| Compound | Symmetry | Case | Method | Result | measured |
|---|---|---|---|---|---|
| Sc3RuLiAg | I4/mmm | - | r2SCAN+rVV10 | density of states within about 0.4 eV of the Fermi level 0.711 states/eV per atom; energy of mixing from Sc3RuAg2 and Sc3RuLi2 in the P4/mmm structure -25.92 meV/atom | - |
| CuAu-I-type PdMn | - | -1.5% uniaxial strain along [110] | LDA (VWN) | density of states within about 0.4 eV of the Fermi level 0.612 states/eV per atom; largest spin moment on one atom 3.793 μB | unstrained PdMn (CuAuI type, P4/mmm): ordered moment = 4.4 μB (for Mn, 298 K, neutron diffraction) |
| Sc4YLa3Sb4 | I4mm, no. 107 | +3.6% shear strain between [001] and [100] | DFT-PBEsol | density of states within about 0.4 eV of the Fermi level 1.165 states/eV per atom; energy relative to the unstrained cell 3.208 meV/atom; shear stress 1.019 GPa | - |
| Zr2ScPt3Pd3In3 | Imm2 | - | GAM | density of states within about 0.4 eV of the Fermi level 0.601 states/eV per atom | - |
| InAg2 | Cmcm, no. 63 | - | DFT-HSE06 | density of states within about 0.4 eV of the Fermi level 0.256 states/eV per atom | - |
| Ir3Hf | Pm-3m, no. 221 | - | WC | density of states within about 0.4 eV of the Fermi level 0.725 states/eV per atom | - |
| GaAlBa4Te8 | Pm, no. 6 | - | GAM | density of states within about 0.4 eV of the Fermi level 0.111 states/eV per atom | - |
| Ti3C2Ga | P63/mmc | - | mBEEF | density of states within about 0.4 eV of the Fermi level 0.279 states/eV per atom | - |